Formula & Symmetry & Functional & Result \\
\hline
Ba4Se3Cl & I4/mmm & r2SCAN+rVV10 & states at the Fermi level 0.27 per eV per atom \\
ZnCuNi2 & I4/mmm & r2SCAN meta-GGA & absorption of a small sphere in water (400 to 700 nm) 19 μm²/μm³; absorption of a small sphere in water (700 to 1350 nm) 5.3 μm²/μm³ \\